With HSE06, we obtain for Cs4Cu3F10 [C2] an optical permittivity ε$_{opt}$ of 2.32, a refractive index of 1.52, a birefringence of 0.027, a sub-bandgap reflectance of 0.043 and an electronic polarisability of 22.8 Å³ per formula unit.
With r2SCAN+U and HSE06, we obtain for V3Mo(PO4)6 [P1] (remark: signs depend on the cell's orientation) a piezoelectric stress coefficient e$_{21}$ of 0.09 C m⁻², a piezoelectric stress coefficient e$_{22}$ of 0.04 C m⁻², a piezoelectric stress coefficient e$_{23}$ of 0.03 C m⁻², a piezoelectric stress coefficient e$_{24}$ of -0.07 C m⁻², a piezoelectric stress coefficient e$_{25}$ of -0.09 C m⁻² and a piezoelectric stress coefficient e$_{26}$ of -0.08 C m⁻².
Calculations on MgNiO$_3$ [R$\bar{3}$] (temp. 300 K) with r2SCAN+U yield a lattice thermal conductivity (κ$_l$) along [100] of 28 W m-1 K-1, a LTC along the b-axis of 28 W m-1 K-1 and a κ$_{lat}$ (c axis) of 20 W m-1 K-1.
With r2SCAN, we obtain for KNaNdNbO5 [P4/nmm] a static dielectric constant of 13.
With r2SCAN+rVV10 and r2SCAN, we obtain for AgIn5Te4Se4 [P-42m] (remark: signs depend on the cell's orientation) a piezoelectric stress coefficient e$_{14}$ of 0.18 C m⁻² and a piezoelectric stress coefficient e$_{36}$ of 0.17 C m⁻².
With r2SCAN, we obtain for Ti$_3$GaC$_2$ MAX phase (temp. 600 K) a phonon frequency below which 50% of the heat is carried of 143 1/cm and a phonon frequency below which 90% of the heat is carried of 274 1/cm.
With r2SCAN, we obtain for BaGa$_2$SiS$_6$ [P1] (remark: signs depend on the cell's orientation) an electrooptic constant r$_{33}$ of -2.91 pm/V, an electrooptic constant r$_{11}$ of -2.71 pm/V, an electrooptic constant r$_{43}$ of 2.13 pm/V, an electrooptic constant r$_{21}$ of 2.08 pm/V, an electrooptic constant r$_{32}$ of 2.01 pm/V and an electrooptic constant r$_{62}$ of 1.98 pm/V.
Calculations on conduction electrons in Y$_2$CuInS$_4$ [Cmcm] with HSE06 with spin–orbit coupling yield a Seebeck coefficient at 900 K and a carrier concentration of 1e+18 cm⁻³ of -640 μV/K, a Seebeck coefficient at 900 K and a carrier concentration of 1e+19 cm⁻³ of -442 μV/K, a Seebeck coefficient at 900 K and a carrier concentration of 1e+20 cm⁻³ of -248 μV/K and a Seebeck coefficient at 900 K and a carrier concentration of 1e+21 cm⁻³ of -72 μV/K.
With r2SCAN+rVV10, we obtain for 3R-WSe$_2$ [R3m] a root-mean-square displacement of W along one axis at 0 K of 0.028 Å and a root-mean-square displacement of Se along one axis at 0 K of 0.036 Å.
Calculations on orthorhombic ZnSnN$_2$ [Pna2$_1$] with r2SCAN yield an electron polaron coupling constant α of 0.198, a conduction-band polaron binding energy of 15 meV, an electron-polaron mass m$_{pol}$ of 0.079 mₑ, a Fröhlich coupling constant α for holes of 0.845, a polaronic binding energy of a hole of 63 meV and an effective mass of the hole polaron of 1.6 mₑ.
With HSE06, we obtain for ZnPtTeO$_6$ [P4$_2$nm] an optical permittivity ε$_{opt}$ of 5.45, a refractive index of 2.33, a birefringence of 0.220, a sub-bandgap reflectance of 0.160 and an electronic polarisability of 14.1 Å³ per formula unit.
Calculations on Mg$_3$ZnO$_4$ [Cm] with r2SCAN yield a hole Fröhlich polaron binding energy of 329 meV and a large-polaron binding energy for electrons of 101 meV.
With r2SCAN, we obtain for InNbO$_3$ [R$\bar{3}$] a static dielectric constant of 23.
Calculations on CuAlS2 [P-4m2] with r2SCAN yield a NLO coefficient d$_{powder}$ of 6.39 pm/V, a d$_{max}$ for E(2ω) ∥ E(ω) of 8.72 pm/V and a Miller's delta of 0.053 pm/V.
With HSE06 with spin–orbit coupling, we obtain for holes in CaRh$_2$O$_4$ [Fd$\bar{3}$m] a Seebeck coefficient at 600 K and a carrier concentration of 1e+18 cm⁻³ of 799 μV/K, a Seebeck coefficient at 600 K and a carrier concentration of 1e+19 cm⁻³ of 600 μV/K, a Seebeck coefficient at 600 K and a carrier concentration of 1e+20 cm⁻³ of 402 μV/K and a Seebeck coefficient at 600 K and a carrier concentration of 1e+21 cm⁻³ of 206 μV/K.
With r2SCAN+rVV10, we obtain for CrSiTe3 [R-3] (at 600 K) a phonon thermal conductivity in the a direction inside one 100 nm grain of 4.8 W m-1 K-1, a lattice contribution to the thermal conductivity along b within one grain of size 100 nm of 4.8 W m-1 K-1 and an intragranular κ$_{lat}$ along the c axis (grain size 100 nm) of 0.51 W m-1 K-1.
Calculations on TbCrTeO$_6$ [P$\bar{3}$1c] with r2SCAN+U (remark: 4f levels left out) yield a hull distance of 0.0 meV per atom, a ρ of 6.48 g/cm^3, a total moment (4f moments not included) of 0.00 μB per formula unit and a formation enthalpy with spin-orbit coupling of -2.404 eV/atom.
Calculations on Pb$_3$ZrTi$_2$O$_9$ [Cm] with r2SCAN yield an ω$_{LO}$,max of 821 1/cm.
With r2SCAN, we obtain for La$_3$In$_5$O$_{12}$ [Ia$\bar{3}$d] (remark: without LO-TO splitting) a highest Γ-point phonon frequency of 654 1/cm.
With r2SCAN, we obtain for KCuHfS$_3$ [Cmcm] (temp. 300 K) a phonon frequency below which 50% of the heat is carried of 58 1/cm and a phonon frequency below which 90% of the heat is carried of 119 1/cm.
With r2SCAN, we obtain for wolframite-type ScNbO$_4$ [P2/c] a root-mean-square displacement of Sc along one axis at 298 K of 0.071 Å, a root-mean-square displacement of Nb along one axis at 298 K of 0.062 Å and a root-mean-square displacement of O along one axis at 298 K of 0.078 Å.
Calculations on Fe$_5$Co$_3$ [P4/mmm] with PBEsol yield a plasma frequency of the majority-spin carriers of 5.0 eV, a majority-spin DOS at E$_F$ of 0.16 per eV per atom, a majority-spin electron–phonon coupling constant λ of 0.067, a transport e-ph coupling strength of majority-spin electrons of 0.061, a ħω_p (minority spin) of 2.1 eV and a density of states at the Fermi energy in the minority spin channel of 0.24 per eV per atom.
Calculations on Cs$_2$BeSe$_2$ [Cmmm] with r2SCAN+rVV10 yield an RMS atomic displacement (Se, a axis, 298 K) of 0.184 Å, a root-mean-square displacement of selenium atoms along b at 298 K of 0.204 Å and an rms displacement of Se along c at 298 K of 0.194 Å.
Calculations on CuSb2Xe4F20 [I-4] with r2SCAN+rVV10 yield a first-neighbor distance r(Sb–F) of 1.89 Å, a first-neighbor distance r(Cu–F) of 1.91 Å and a first-neighbor distance r(Xe–F) of 1.95 Å.